Formula & Space group & System & Functional & Result \\
\hline
chromium silver nitride Cr3AgN & P-4m2 & - & DFT-PBE & density of states within about 0.4 eV of the Fermi level 0.754 states/eV per atom; largest spin moment on one atom 2.199 μB \\
Li5F3Cl2 & R-3m & under 6 GPa pressure & DFT-r2SCAN & theoretical band gap 5.76 eV \\
GeSi11 & C2 & - & GW (G0W0@PBE) & theoretical band gap 1.08 eV \\
hafnium tungsten oxide HfWO5 & I4mm & - & DFT-PBE & electron effective mass 0.46 m_e \\